Calculated properties

Q: What does PBEsol on r²SCAN+rVV10 geometries give for a free-standing (111) film of 6 cation layers cut from polar orthorhombic (Pca21) Hf0.5Zr0.5O2 (polar axis c, Hf and Zr in alternate planes, with 1 × (OH⁻ added on the positive face and H⁺ added on the negative face), doped with 2 Gd for Hf and 1 O vacancy per 45 Å² cell, dopants in the outermost cation layer at the polarization's negative face) (remark: the same calculation in r2SCAN+rVV10 missed its lab check; includes a lasting rearrangement of the host; the doped film is only metastable with the dopants in the middle)?
A: The seg. energy w.r.t. mid-slab (favorable if negative) is -0.696 eV per Gd.

Task: estimate the PBEsol on r²SCAN+rVV10 geometries result for a free-standing ZrO₂ slab (parent phase: polar orthorhombic Pca21, orientation: (001), cation layers: 6) (P along [001], 1×2 supercell, 2 each of OH⁻ on the (+) polar surface and H⁺ on the (−) polar surface, Zr-site doping with 2 Gd plus 1 O vacancy per 53 Å² supercell, Gd in cation layer 1 counted from the (−) surface) (remark: the same calculation in r2SCAN+rVV10 missed its lab check; includes a lasting rearrangement of the host; the doped film is only metastable with the dopants in the middle; includes a rearrangement of a face with the dopants in the middle).
Answer: seg. energy w.r.t. mid-slab (favorable if negative) -0.234 eV per Gd

Task: estimate the r²SCAN+rVV10 result for a free-standing (1̄11) slab of monoclinic (P21/c) HfO₂ with 6 cation layers (2 H₂O per side, doping 2 Gd_Hf and 1 V_O per 44 Å² cell, dopants in the top cation layer) (remark: this method missed its lab check).
Answer: seg. energy w.r.t. mid-slab (favorable if negative) -1.027 eV per Gd